First-principles data

According to PET-MAD-S 1.6 (machine-learned potential), In<sub>4</sub>Al<sub>2</sub>Sb<sub>3</sub>As<sub>3</sub> (P3m1) has an elastic tensor component C<sub>44</sub> of 21.38 GPa, a ν<sub>VRH</sub> of 0.292, a hardness (Vickers, empirical estimate) of 3.800 GPa, a polycrystalline P-wave velocity of 4.077 km/s, a v<sub>t</sub> (polycrystal) of 2.211 km/s and an elastic Debye temperature θ<sub>D</sub> of 237.3 K. According to v2-sregTM, Sc<sub>2</sub>GaAl<sub>2</sub>N<sub>5</sub> (I-4m2) (remark: doubtful) has a hole conductivity effective mass (directional harmonic mean) of 0.948 m_0. At the DFT-HSE06 level, Ta<sub>3</sub>Pt<sub>5</sub> (Cmmm) shows a DOS near E<sub>F</sub> (about ±0.2 eV) of 0.449 states/eV per atom. According to rMS-RPBEl, HfPdMnGa (F-43m) has a calculated band-gap energy of 0.0 eV. At the PET-OMat-S (machine-learned potential) level, CeY<sub>2</sub>In<sub>3</sub> (P4/mmm) (remark: without LO-TO splitting) shows an ω<sub>max</sub>(Γ) of 145 cm-1. According to DFT-PBEsol, CuAg (P2<sub>1</sub>/m) (remark: without LO-TO splitting) has an ω<sub>max</sub>(Γ) of 207 cm-1. According to GFN1-xTB (tight binding), ordered Sn<sub>0.125</sub>Ge<sub>0.25</sub>Si<sub>0.625</sub> (Pmm2) has an average volume per atom of 24 A^3/atom. According to r2SCAN+D3(BJ), PS<sub>3</sub>F (Pc) has an electron effective mass m* of 1.60 m_0. At the DFT-r2SCAN level, Pb3Cd2S5 (I4/mmm) shows an electron effective mass m* of 0.27 m_0. At the DFT-HSE06 level, MgZn<sub>2</sub>Te<sub>3</sub> (Imm2) shows a calculated band-gap energy of 2.6 eV. According to DFT-HSE06, BaBi<sub>2</sub>S<sub>4</sub> (Cmcm) (remark: doubtful) has a 589 nm extinction coefficient of 0.115. At the DFT-HSE06 level, Nb2Ti3Mo4 (P-3m1) shows a calculated band-gap energy of 0.0 eV.